Simulation summary

At the rigid-ion Morse (force field) level, O₄Zn₂Zr (Pbam, #55) shows a bulk modulus of 178 GPa.
According to MACE-MPA-0 (machine-learned potential), SrPb4Se5 (Immm) has a bulk modulus of 44 GPa.
At the PET-OMat-S (machine-learned potential) level, Mn3HgTe4 (P1) shows a bulk modulus of 34 GPa.
According to PET-MAD-S 1.6+D3(BJ) (machine-learned potential), Al4Te4BrClI2 (P1) has a bulk modulus of 12 GPa.